Computed values

compound & symmetry & case & method & remark & mean atomic volume [Å³/atom] \\
\hline
rhombohedral ordered Rb$_{0.8}$Li$_{0.2}$H & R$\bar{3}$m & - & PBEsol & - & 22.1 \\
tetragonal V$_2$MnRu$_3$ & P4/mmm & - & r²SCAN & not the ground state & 13.6 \\
orthorhombic ZnBiI & Cmcm & uniaxial strain ε = -1.6% along [001] & LDA & - & 34.0 \\
hexagonal TiNb$_5$N$_6$ & P$\bar{6}$2m & - & r²SCAN+D3(BJ) & - & 10.3 \\
trigonal SrLaAg$_2$Sb$_2$ & P$\bar{3}$m1 & - & SevenNet-l3i5 (machine-learned potential) & - & 28.4 \\
tetragonal Ag$_4$Si & I$\bar{4}$2m & - & r²SCAN+D3(BJ) & - & 17.6 \\
tetragonal SrAg$_2$GaGe & I4mm & - & AM05 & - & 21.0 \\
cubic ordered W$_{0.5}$Mo$_{0.5}$ & Fd$\bar{3}$m & - & PET-OMAD-S (machine-learned potential) & - & 15.5 \\
trigonal NaLiNb$_2$O$_4$ & P$\bar{3}$m1 & m/n superlattice, m = 1, n = 1 & PET-MAD-S 1.6 (machine-learned potential) & - & 10.2 \\
CdPb5Se3Te3 & P3m1 & - & PET-OMAD-S (machine-learned potential) & - & 36.7 \\
monoclinic Sn$_4$PbGeS$_2$Te$_4$ & Cm & - & PBEsol & - & 28.3 \\
monoclinic RbKAuBi & P2$_1$/m & - & r²SCAN & - & 37.5 \\